crystal  space group  case  functional  remark  result  experiment
EuC2  C2/c  -  PET-OMat-S (machine-learned potential)  -  shear modulus (VRH average) 29.70 GPa; modulus of elasticity (Hill average) 75.52 GPa; Poisson's ratio (Voigt–Reuss–Hill average) 0.271; polycrystalline longitudinal sound velocity 4.038 km/s; isotropic aggregate VS 2.262 km/s; Debye temperature derived from elastic moduli 292.8 K  -
ordered In₀.₂₅Sc₀.₇₅N  R3m, #160  +3.6% biaxial strain in (0001), no Poisson relaxation  r2SCAN  -  calculated Eg^dir 1.945 eV  -
C₂₂H₁₂S₄  P1̄, #2  under an applied pressure of 4 GPa  r2SCAN+rVV10  doubtful  hole eff. mass (directional harmonic avg.) 3.332 m_0  -
Ti₂Mn₂Rh₂AlGe  P4̄m2, #115  -  HSE06  -  E_form -0.44 eV atom⁻¹  -
alpha-MnSO₄  -  -  r2SCAN  -  maximum distance from O to its first-shell neighbors 1.500 angstrom  -
CoPd₄In₅  P4/mmm, #123  -  BEEF-vdW  -  atomic volume 17.9 Å3/atom  -
PtSi₂O₄  P2₁/c, #14  -  rev-vdW-DF2  -  strong-absorption onset (α = 10 μm⁻¹) 2.403 eV; reflectance at 589 nm 22.19 %; refractive index at 589 nm 2.750; extinction coefficient at 589 nm 0.275; refractive index at 193 nm 2.013; extinction coefficient at 193 nm 1.299  -
Mg₃PbSe₂Te₂  Fmm2, #42  -  SCAN  -  calculated electronic band gap 1.62 eV  -
C₁₂H₁₀Cl₂ZnN₂O₄  P1̄, #2  fixed C₁₂H₁₀Cl₂HgN₂O₄ cell  DSH  -  calculated Eg^dir 6.120 eV  -
MoIrNi  P21/m  -1.5% biaxial strain in the (001) plane, other dimensions held  SevenNet-l3i5 (machine-learned potential)  doubtful: it relaxed to a cell whose proportions differ from the given one's by over 8%  energy relative to the unstrained structure 11.76 meV per atom; mean in-plane stress σ∥ (positive = tensile) -9.622 GPa  -
Ga4Se3S  P63mc  -  AK13  -  hole eff. mass (directional harmonic avg.) 0.614 m_0  -
C₃H₃BrN₂O₃  P2₁/m, #11  -  LC-ωPBE  -  calculated Eg^dir 9.578 eV  -
BaNiCl₆  R3̄m, #166  -  PBEsol  -  atomic volume 23.2 Å3/atom  -
Co₅Cu₃  R3̄m, #166  biaxial ε∥ = +2.25%, (0001) plane  PBEsol+DMFT  -  largest long-lived d-shell local moment in the paramagnetic state 1.141 μ_B; highest instantaneous on-site magnetic moment of the d electrons 1.683 μ_B; quasiparticle mass enhancement 2.780  -
PtCu3Al  Imm2  -  PBEsol  -  lattice parameter a 2.749 angstrom; unit-cell edge length b 3.415 angstrom; lattice parameter c 13.43 angstrom; calculated density 10.87 g/cm^3; average distance from each atom to its closest neighbor 2.518 angstrom  -
anatase TiO₂  I4₁/amd, #141  applied [001]–[110] shear of +2.25%  PBEsol  -  electron band mass 0.56 m_0  unstrained TiO2 (anatase, I41/amd): electron mass = 1 m_e (single crystal)
MgHfNbAg  P4mm, #99  -  PBEsol  -  atomic volume 18.6 Å3/atom  -
V₂Pt₃S₃Se₇  P3m1, #156  -  v2-sregTM  -  DOS within ~0.4 eV of EF 0.462 states/eV per atom; spin polarization P close to the Fermi level 67.44 %; maximum local spin moment 1.475 μ_B  -
C₁₀H₂₄Cu₂N₄O₈  P1̄, #2  under an applied pressure of 2 GPa  rev-vdW-DF2+U  not the ground state; doubtful  electron band mass 4.63 m_0  -
ordered Zn₀.₅Hg₀.₅S₀.₇₅Te₀.₂₅  Pmmm, #47  -  LDA  -  DOS within ~0.2 eV of EF 0.294 states/eV per atom  -
CdAl₄Sb₄Se  R3m, #160  -  PET-MAD-S 1.6 (machine-learned potential)  -  atomic volume 29.4 Å3/atom  -
full-Heusler MnCo₂Sn  -  +3% [110] uniaxial strain, lateral dimensions fixed  HSE06  doubtful: the cells may be in different spin or electronic states, so their differences needn't come from the stated change  DOS within ~0.2 eV of EF 0.471 states/eV per atom; spin polarization P close to the Fermi level -42.88 %; maximum local spin moment 3.844 μ_B  unstrained MnCo2Sn (L2_1, Fm-3m): ordered moment = 3.6 μB (for Mn)
Ag₅Cu₃  P2/m, #10  +1.6% biaxial strain in (001), no Poisson relaxation  r2SCAN  -  average distance from each atom to its closest neighbor 2.636 angstrom; d_min(Cu–first shell) 2.500 angstrom; maximum distance from Cu to its first-shell neighbors 3.135 angstrom  -
Sr2Pd3ZnGe4  P-4m2  -1% uniaxial strain along [001]  r2SCAN  -  lattice parameter a 4.395 angstrom; lattice parameter c 10.25 angstrom; calculated density 7.130 g/cm^3; average distance from each atom to its closest neighbor 2.699 angstrom; d_min(Ge–first shell) 2.521 angstrom; maximum distance from Ge to its first-shell neighbors 2.572 angstrom  -